DFT results

According to r²SCAN+U, rhombohedral Cs2Cu3CrF12 in R-3m, No. 166 has a zz component of the Cs electric-field-gradient tensor in its principal axis system of -0.39 ×10²¹ V/m², an EFG asymmetry parameter η at the Cs site of 0.39, a magnitude of CQ(Cs) of 0.032 MHz, a highest Cs NQR frequency of 0.007 MHz, a zz component of the Cu electric-field-gradient tensor in its principal axis system of -21.9 ×10²¹ V/m² and an EFG asymmetry parameter η at the Cu site of 0.02. According to r²SCAN+rVV10, Pd2VTe6 in C2/m has a zz component of the Pd electric-field-gradient tensor in its principal axis system of -1.83 ×10²¹ V/m², an EFG asymmetry parameter η at the Pd site of 0.83, a magnitude of CQ(Pd) of 29.2 MHz, a highest Pd NQR frequency of 7.95 MHz, a zz component of the V electric-field-gradient tensor in its principal axis system of -5.64 ×10²¹ V/m² and an EFG asymmetry parameter η at the V site of 0.40. At the DFT (r2SCAN) level, tetragonal Mg2Au3 in I4/mmm, No. 139 shows a zz component of the Mg electric-field-gradient tensor in its principal axis system of 0.23 ×10²¹ V/m², an EFG asymmetry parameter η at the Mg site of 0.00, a magnitude of CQ(Mg) of 1.12 MHz and a highest Mg NQR frequency of 0.337 MHz. At the r²SCAN+rVV10 level, rhombohedral (NH4)4Rh(NO3)Cl6 in R32, No. 155 shows a zz component of the Cl electric-field-gradient tensor in its principal axis system of 18.1 ×10²¹ V/m², an EFG asymmetry parameter η at the Cl site of 0.08, a magnitude of CQ(Cl) of 35.8 MHz and a highest Cl NQR frequency of 17.9 MHz. At the r²SCAN+rVV10 level, hexagonal Er6MnBi2 in P-62m, No. 189 shows a zz component of the Mn electric-field-gradient tensor in its principal axis system of 0.14 ×10²¹ V/m², an EFG asymmetry parameter η at the Mn site of 0.00, a magnitude of CQ(Mn) of 1.11 MHz, a highest Mn NQR frequency of 0.334 MHz, a zz component of the Bi electric-field-gradient tensor in its principal axis system of 1.25 ×10²¹ V/m² and an EFG asymmetry parameter η at the Bi site of 0.00. According to DFT (r2SCAN), cubic Hf6AuIn in Pm-3, No. 200 has a zz component of the Hf electric-field-gradient tensor in its principal axis system of 18.4 ×10²¹ V/m², an EFG asymmetry parameter η at the Hf site of 0.53, a magnitude of CQ(Hf) of 1501 MHz, a highest Hf NQR frequency of 312 MHz, a zz component of the Au electric-field-gradient tensor in its principal axis system of 0.00 ×10²¹ V/m² and a zz component of the In electric-field-gradient tensor in its principal axis system of 0.00 ×10²¹ V/m². At the DFT (r2SCAN) level, orthorhombic SrLaAuS3 in Cmcm, No. 63 shows a zz component of the Sr electric-field-gradient tensor in its principal axis system of -3.02 ×10²¹ V/m², an EFG asymmetry parameter η at the Sr site of 0.64, a magnitude of CQ(Sr) of 22.3 MHz, a highest Sr NQR frequency of 3.59 MHz, a zz component of the La electric-field-gradient tensor in its principal axis system of 2.64 ×10²¹ V/m² and an EFG asymmetry parameter η at the La site of 0.72. At the DFT (r2SCAN) level, SrAg8In4 in I4/mmm shows a zz component of the In electric-field-gradient tensor in its principal axis system of -4.95 ×10²¹ V/m², an EFG asymmetry parameter η at the In site of 0.15, a magnitude of CQ(In) of 92.3 MHz and a highest In NQR frequency of 15.4 MHz. At the r²SCAN+rVV10 level, monoclinic ordered La3AsTe0.5Se1.5 in C2/m, No. 12 shows a zz component of the As electric-field-gradient tensor in its principal axis system of 0.88 ×10²¹ V/m², an EFG asymmetry parameter η at the As site of 0.00, a magnitude of CQ(As) of 6.63 MHz, a highest As NQR frequency of 3.31 MHz, a zz component of the Te electric-field-gradient tensor in its principal axis system of 1.12 ×10²¹ V/m² and an EFG asymmetry parameter η at the Te site of 0.09. At the DFT (r2SCAN) level, orthorhombic La3NiN in Pnma, No. 62 shows a zz component of the Ni electric-field-gradient tensor in its principal axis system of 6.23 ×10²¹ V/m², an EFG asymmetry parameter η at the Ni site of 0.09, a magnitude of CQ(Ni) of 24.4 MHz, a highest Ni NQR frequency of 12.2 MHz, a zz component of the N electric-field-gradient tensor in its principal axis system of 0.55 ×10²¹ V/m² and an EFG asymmetry parameter η at the N site of 0.66. At the r²SCAN+rVV10 level, rhombohedral La2BiSb in R-3m, No. 166 shows a zz component of the La electric-field-gradient tensor in its principal axis system of 0.01 ×10²¹ V/m², a zz component of the Bi electric-field-gradient tensor in its principal axis system of 0.42 ×10²¹ V/m², an EFG asymmetry parameter η at the Bi site of 0.00, a magnitude of CQ(Bi) of 4.31 MHz, a highest Bi NQR frequency of 0.719 MHz and a zz component of the Sb electric-field-gradient tensor in its principal axis system of -0.28 ×10²¹ V/m². According to DFT (r2SCAN), orthorhombic NaCdPO4 in Pnma, No. 62 has a zz component of the P electric-field-gradient tensor in its principal axis system of -1.14 ×10²¹ V/m² and an EFG asymmetry parameter η at the P site of 0.58. According to DFT (r2SCAN), monoclinic Zr2NbC2 in C2/m, No. 12 has a zz component of the Nb electric-field-gradient tensor in its principal axis system of -19.7 ×10²¹ V/m², an EFG asymmetry parameter η at the Nb site of 0.84, a magnitude of CQ(Nb) of 152 MHz and a highest Nb NQR frequency of 23.9 MHz. According to DFT (r2SCAN), monoclinic Ag6ZnAl5 in C2/m, No. 12 has a zz component of the Zn electric-field-gradient tensor in its principal axis system of 0.60 ×10²¹ V/m², an EFG asymmetry parameter η at the Zn site of 0.28, a magnitude of CQ(Zn) of 1.76 MHz and a highest Zn NQR frequency of 0.521 MHz. At the r²SCAN+rVV10 level, orthorhombic Sr3SnN in Cmmm, No. 65 shows a zz component of the Sn electric-field-gradient tensor in its principal axis system of 24.5 ×10²¹ V/m², an EFG asymmetry parameter η at the Sn site of 0.44, a zz component of the N electric-field-gradient tensor in its principal axis system of 1.78 ×10²¹ V/m², an EFG asymmetry parameter η at the N site of 0.27, a magnitude of CQ(N) of 0.880 MHz and a highest N NQR frequency of 0.718 MHz. At the r²SCAN+rVV10 level, triclinic AsHSe2 in P-1, No. 2 shows a zz component of the As electric-field-gradient tensor in its principal axis system of -10.7 ×10²¹ V/m², an EFG asymmetry parameter η at the As site of 0.48, a magnitude of CQ(As) of 80.1 MHz, a highest As NQR frequency of 41.6 MHz, a zz component of the H electric-field-gradient tensor in its principal axis system of 1.63 ×10²¹ V/m² and an EFG asymmetry parameter η at the H site of 0.14. At the DFT (r2SCAN) level, Cs2H2As2O7 in C2/c shows a zz component of the Cs electric-field-gradient tensor in its principal axis system of 4.49 ×10²¹ V/m², an EFG asymmetry parameter η at the Cs site of 0.12, a magnitude of CQ(Cs) of 0.372 MHz, a highest Cs NQR frequency of 0.080 MHz, a zz component of the H electric-field-gradient tensor in its principal axis system of 2.12 ×10²¹ V/m² and an EFG asymmetry parameter η at the H site of 0.20. According to DFT (r2SCAN), tetragonal La3MgAg2 in P4/mmm, No. 123 has a zz component of the Mg electric-field-gradient tensor in its principal axis system of 0.34 ×10²¹ V/m², an EFG asymmetry parameter η at the Mg site of 0.00, a magnitude of CQ(Mg) of 1.65 MHz, a highest Mg NQR frequency of 0.495 MHz, a zz component of the Ag electric-field-gradient tensor in its principal axis system of -1.46 ×10²¹ V/m² and an EFG asymmetry parameter η at the Ag site of 0.00. At the DFT (r2SCAN) level, tetragonal Au2MnSn in P4/mmm, No. 123 shows a zz component of the Mn electric-field-gradient tensor in its principal axis system of 0.72 ×10²¹ V/m², an EFG asymmetry parameter η at the Mn site of 0.00, a magnitude of CQ(Mn) of 5.75 MHz, a highest Mn NQR frequency of 1.73 MHz, a zz component of the Sn electric-field-gradient tensor in its principal axis system of -13.9 ×10²¹ V/m² and an EFG asymmetry parameter η at the Sn site of 0.00. At the DFT (r2SCAN) level, tripod kagome Gd3Mg2Sb3O14 shows a zz component of the Gd electric-field-gradient tensor in its principal axis system of -14.7 ×10²¹ V/m², an EFG asymmetry parameter η at the Gd site of 0.69, a magnitude of CQ(Gd) of 450 MHz, a highest Gd NQR frequency of 242 MHz, a zz component of the Sb electric-field-gradient tensor in its principal axis system of -15.4 ×10²¹ V/m² and an EFG asymmetry parameter η at the Sb site of 0.23. According to DFT (r2SCAN), Ga2Al2Sn in I4/mmm has a zz component of the Ga electric-field-gradient tensor in its principal axis system of -4.26 ×10²¹ V/m², an EFG asymmetry parameter η at the Ga site of 0.00, a magnitude of CQ(Ga) of 17.6 MHz, a highest Ga NQR frequency of 8.81 MHz, a zz component of the Al electric-field-gradient tensor in its principal axis system of -0.07 ×10²¹ V/m² and an EFG asymmetry parameter η at the Al site of 0.00. According to DFT (r2SCAN), hexagonal Ca2NiCuP2 in P-6m2, No. 187 has a zz component of the Ca electric-field-gradient tensor in its principal axis system of -1.01 ×10²¹ V/m², an EFG asymmetry parameter η at the Ca site of 0.00, a magnitude of CQ(Ca) of 0.998 MHz, a highest Ca NQR frequency of 0.214 MHz, a zz component of the Cu electric-field-gradient tensor in its principal axis system of 10.0 ×10²¹ V/m² and an EFG asymmetry parameter η at the Cu site of 0.00. At the DFT (r2SCAN) level, monoclinic VSb2 in C2/m, No. 12 shows a zz component of the V electric-field-gradient tensor in its principal axis system of -3.13 ×10²¹ V/m², an EFG asymmetry parameter η at the V site of 0.40, a magnitude of CQ(V) of 3.94 MHz and a highest V NQR frequency of 0.830 MHz. At the r²SCAN+rVV10 level, monoclinic ordered Rb0.5K1.5CuP in Pm, No. 6 shows a zz component of the Rb electric-field-gradient tensor in its principal axis system of -4.19 ×10²¹ V/m², an EFG asymmetry parameter η at the Rb site of 0.32, a magnitude of CQ(Rb) of 13.5 MHz, a highest Rb NQR frequency of 6.87 MHz, a zz component of the Cu electric-field-gradient tensor in its principal axis system of -10.2 ×10²¹ V/m² and an EFG asymmetry parameter η at the Cu site of 0.02. At the r²SCAN+rVV10 level, monoclinic Y4BiAs2Se in P2/m, No. 10 shows a zz component of the Bi electric-field-gradient tensor in its principal axis system of 2.27 ×10²¹ V/m², an EFG asymmetry parameter η at the Bi site of 0.18, a magnitude of CQ(Bi) of 23.2 MHz, a highest Bi NQR frequency of 3.86 MHz, a zz component of the Se electric-field-gradient tensor in its principal axis system of -2.56 ×10²¹ V/m² and an EFG asymmetry parameter η at the Se site of 0.39. According to r²SCAN+rVV10, triclinic C10H9Cl3IO4S4 in P-1, No. 2 has a zz component of the I electric-field-gradient tensor in its principal axis system of 130 ×10²¹ V/m², an EFG asymmetry parameter η at the I site of 0.04, a magnitude of CQ(I) of 2171 MHz and a highest I NQR frequency of 651 MHz. According to r²SCAN+rVV10, tetragonal Sr4SiP4 in P4_2/nmc, No. 137 has a zz component of the Sr electric-field-gradient tensor in its principal axis system of -2.83 ×10²¹ V/m², an EFG asymmetry parameter η at the Sr site of 0.94, a magnitude of CQ(Sr) of 20.9 MHz, a highest Sr NQR frequency of 3.21 MHz, a zz component of the Si electric-field-gradient tensor in its principal axis system of 0.26 ×10²¹ V/m² and an EFG asymmetry parameter η at the Si site of 0.00. According to DFT (r2SCAN), rhombohedral SrPd2Au in R-3m, No. 166 has a zz component of the Pd electric-field-gradient tensor in its principal axis system of -9.97 ×10²¹ V/m², an EFG asymmetry parameter η at the Pd site of 0.53, a magnitude of CQ(Pd) of 159 MHz and a highest Pd NQR frequency of 45.5 MHz. According to DFT (r2SCAN), orthorhombic ScNi6Ge6 in Immm, No. 71 has a zz component of the Sc electric-field-gradient tensor in its principal axis system of -2.53 ×10²¹ V/m², an EFG asymmetry parameter η at the Sc site of 0.06, a magnitude of CQ(Sc) of 13.5 MHz and a highest Sc NQR frequency of 2.89 MHz. At the DFT (r2SCAN) level, cubic antiperovskite Na3OI shows a zz component of the Na electric-field-gradient tensor in its principal axis system of -3.92 ×10²¹ V/m², an EFG asymmetry parameter η at the Na site of 0.00, a magnitude of CQ(Na) of 9.85 MHz, a highest Na NQR frequency of 4.93 MHz, a zz component of the O electric-field-gradient tensor in its principal axis system of 0.00 ×10²¹ V/m² and a zz component of the I electric-field-gradient tensor in its principal axis system of 0.00 ×10²¹ V/m². At the r²SCAN+U level, orthorhombic Mn3O2(BO3) in Pbam, No. 55 shows a zz component of the B electric-field-gradient tensor in its principal axis system of 2.63 ×10²¹ V/m², an EFG asymmetry parameter η at the B site of 0.05, a magnitude of CQ(B) of 2.58 MHz and a highest B NQR frequency of 1.29 MHz. According to DFT (r2SCAN), tetragonal Y2NiPd3Ga4 in P-4m2, No. 115 has a zz component of the Y electric-field-gradient tensor in its principal axis system of 3.54 ×10²¹ V/m², an EFG asymmetry parameter η at the Y site of 0.05, a zz component of the Ni electric-field-gradient tensor in its principal axis system of -1.17 ×10²¹ V/m², an EFG asymmetry parameter η at the Ni site of 0.00, a magnitude of CQ(Ni) of 4.60 MHz and a highest Ni NQR frequency of 2.30 MHz.